Simulation summary

[DFT (r2SCAN)] BaIr2GaGe (P4/nmm): barium 5d density of states at the Fermi energy per eV per barium atom = 0.31, iridium 5d density of states at the Fermi energy per eV per iridium atom = 0.35, gallium 4s density of states at the Fermi energy per eV per gallium atom = 0.085, gallium 4p density of states at the Fermi energy per eV per gallium atom = 0.25, germanium 4s density of states at the Fermi energy per eV per germanium atom = 0.070, germanium 4p density of states at the Fermi energy per eV per germanium atom = 0.18
[DFT (r2SCAN)] TiZr8 (I4/mmm, tetragonal): zirconium 4d density of states at the Fermi energy per eV per zirconium atom = 1.22, titanium 3d density of states at the Fermi energy per eV per titanium atom = 1.51
[DFT (r2SCAN)] Nb6VRh (I4/mmm): niobium 4d density of states at the Fermi energy per eV per niobium atom = 0.58, vanadium 3d density of states at the Fermi energy per eV per vanadium atom = 1.12, rhodium 4d density of states at the Fermi energy per eV per rhodium atom = 0.31
[DFT (r2SCAN)] In4Au2Sr (Cmmm, orthorhombic): strontium 4d density of states at the Fermi energy per eV per strontium atom = 0.28, gold 5d density of states at the Fermi energy per eV per gold atom = 0.063, indium 5s density of states at the Fermi energy per eV per indium atom = 0.077, indium 5p density of states at the Fermi energy per eV per indium atom = 0.29
[DFT (r2SCAN)] PdSc3 (Pnma, orthorhombic): scandium 3d density of states at the Fermi energy per eV per scandium atom = 1.21, palladium 4d density of states at the Fermi energy per eV per palladium atom = 0.15
[DFT (r2SCAN)] Hf2Y2N3 (C2/m, monoclinic): yttrium 4d density of states at the Fermi energy per eV per yttrium atom = 0.38, hafnium 5d density of states at the Fermi energy per eV per hafnium atom = 0.51, nitrogen 2p density of states at the Fermi energy per eV per nitrogen atom = 0.050
[DFT (r2SCAN)] PtRh4La2B4 (Fmmm, orthorhombic): lanthanum 5d density of states at the Fermi energy per eV per lanthanum atom = 0.68, lanthanum 4f density of states at the Fermi energy per eV per lanthanum atom = 0.089, rhodium 4d density of states at the Fermi energy per eV per rhodium atom = 0.38, platinum 5d density of states at the Fermi energy per eV per platinum atom = 0.52, boron 2p density of states at the Fermi energy per eV per boron atom = 0.17
[r2SCAN+rVV10] Y8Ge3PTe4 (R-3m, rhombohedral): yttrium 4d density of states at the Fermi energy per eV per yttrium atom = 0.27, germanium 4s density of states at the Fermi energy per eV per germanium atom = 0.001, germanium 4p density of states at the Fermi energy per eV per germanium atom = 0.071, phosphorus 3p density of states at the Fermi energy per eV per phosphorus atom = 0.031, tellurium 5s density of states at the Fermi energy per eV per tellurium atom = 0.001, tellurium 5p density of states at the Fermi energy per eV per tellurium atom = 0.041
[DFT (r2SCAN)] Al3Cr (Pm-3m, cubic): chromium 3d density of states at the Fermi energy per eV per chromium atom = 0.49, aluminum 3p density of states at the Fermi energy per eV per aluminum atom = 0.16
[DFT (r2SCAN)] Zn6Cu5Ni (Immm, orthorhombic): nickel 3d density of states at the Fermi energy per eV per nickel atom = 0.54, copper 3d density of states at the Fermi energy per eV per copper atom = 0.071, zinc 3d density of states at the Fermi energy per eV per zinc atom = 0.008
[DFT (r2SCAN)] AgNiCaGe (P4/nmm, tetragonal): calcium 3d density of states at the Fermi energy per eV per calcium atom = 0.49, nickel 3d density of states at the Fermi energy per eV per nickel atom = 0.78, silver 4d density of states at the Fermi energy per eV per silver atom = 0.034, germanium 4s density of states at the Fermi energy per eV per germanium atom = 0.048, germanium 4p density of states at the Fermi energy per eV per germanium atom = 0.62
[DFT (r2SCAN)] CuBaP (P-6m2, hexagonal): barium 5d density of states at the Fermi energy per eV per barium atom = 0.13, copper 3d density of states at the Fermi energy per eV per copper atom = 0.015, phosphorus 3p density of states at the Fermi energy per eV per phosphorus atom = 0.042
[DFT (r2SCAN)] RhNi (C2, monoclinic): nickel 3d density of states at the Fermi energy per eV per nickel atom = 0.86, rhodium 4d density of states at the Fermi energy per eV per rhodium atom = 1.09
[DFT (r2SCAN)] Pt2Ca3Si4 (C2/m, monoclinic): calcium 3d density of states at the Fermi energy per eV per calcium atom = 0.21, platinum 5d density of states at the Fermi energy per eV per platinum atom = 0.17, silicon 3p density of states at the Fermi energy per eV per silicon atom = 0.25
[DFT (r2SCAN)] Bi2NiMg4 (I4/mcm, tetragonal): nickel 3d density of states at the Fermi energy per eV per nickel atom = 0.37, bismuth 6s density of states at the Fermi energy per eV per bismuth atom = 0.012, bismuth 6p density of states at the Fermi energy per eV per bismuth atom = 0.90
[r2SCAN+U] RhMnSr2O6 (I4/m, tetragonal): strontium 4d density of states at the Fermi energy per eV per strontium atom = 0.043, manganese 3d density of states at the Fermi energy per eV per manganese atom = 0.22, rhodium 4d density of states at the Fermi energy per eV per rhodium atom = 1.71, oxygen 2p density of states at the Fermi energy per eV per oxygen atom = 0.28